Computed values

The initial uptake of MoOCl4 with no inhibitor on bare Mo(110) relative to amorphous HfO₂ carrying F at 6.7 nm⁻² (at 10 Pa precursor) was studied in transition-state theory on optB88-vdW//r2SCAN+rVV10 (no better than guessing on published processes) (remark: r2SCAN+rVV10 missed its lab check on sticking probabilities; first steps on ideal surfaces, not a film's selectivity; one patch of a glass that a learned potential made; the limits are for a further step that takes 1 s or no time; the slab has a lower form; this approach missed its lab check on selectivity; uptake on Mo(110) may be too high; uptake on fluorinated HfO2 may be too low), where its lower bound on log10 of the Mo(110)-to-fluorinated-HfO₂ uptake rate ratio (400 °C) equals 1.1, its lower bound on log10 of the Mo(110)-to-fluorinated-HfO₂ uptake rate ratio (550 °C) equals 1.7, its upper bound of lg(r(Mo(110))/r(F-terminated HfO₂)) at T = 400 °C equals 4.2 and its upper bound of lg(r(Mo(110))/r(F-terminated HfO₂)) at T = 550 °C equals 6.4.